Calculations on Cl in place of Si at the (011) twin boundary in C54-phase TiSi2 (0.88 solute atoms per nm², with a the shortest axis and c the longest) with GGA-PBEsol (remark: not checked against measurements) yield a segregation energy at the most favorable site relative to the corresponding bulk TiSi2 site, negative if segregating of -0.04 eV.